Simulation summary

| Formula | Method | Remark | 0 K dissociation energy [eV] |
|---|---|---|---|
| H atom loss from gas-phase GaHCl2⁻ to give GaCl2⁻ | ωB97M-V//ωB97X-D3(BJ) | not checked against measurements | 1.43 |
| gas-phase reaction Te(OH)⁻ → Te + OH⁻ | ωB97M-V//ωB97X-D3(BJ) | not checked against measurements | 2.68 |
| the gas-phase dissociation TiCl3(OEt)⁺ → TiCl3 + OEt⁺ (rearranged) | ωB97M-V//ωB97X-D3(BJ) | not checked against measurements; the ion is at best metastable | -0.26 |
| removal of a neutral CO fragment from Co(CO)2(NO)(N2)⁺ in vacuum to leave Co(CO)(NO)(N2)⁺ | ωB97M-V//ωB97X-D3(BJ) | not checked against measurements; far from the other functionals; spin-contaminated | 0.91 |
| gas-phase dissociation TaCl3(OiPr)⁻ → TaCl3⁻ + OiPr | ωB97M-V//ωB97X-D3(BJ) | not checked against measurements; spin-contaminated; a ground state's spin is unsure | 4.86 |
| the gas-phase dissociation Sn(OH)(OiPr)⁺ → Sn(OH) + OiPr⁺ (rearranged) | ωB97M-V//ωB97X-D3(BJ) | not checked against measurements | 0.35 |
| gas-phase dissociation InF3(PMe3)⁺ (in loosely held pieces) → InF2(PMe3)⁺ + F | ωB97M-V//ωB97X-D3(BJ) | not checked against measurements | 2.45 |
| gas-phase dissociation InH2(SiMe3)⁺ (in loosely held pieces) → InH2 + SiMe3⁺ | ωB97M-V//ωB97X-D3(BJ) | not checked against measurements | 2.09 |
| the gas-phase dissociation AlHMeCl⁻ → AlHCl⁻ + CH3 | ωB97M-V//ωB97X-D3(BJ) | not checked against measurements | 2.29 |
| gas-phase dissociation Nb(NtBu)Br3⁻ → Nb(NtBu)Br2 + Br⁻ | ωB97M-V//ωB97X-D3(BJ) | not checked against measurements | 2.54 |
| gas-phase dissociation SH(OEt)⁻ → S(OEt)⁻ + H | ωB97M-V//ωB97X-D3(BJ) | not checked against measurements | 1.82 |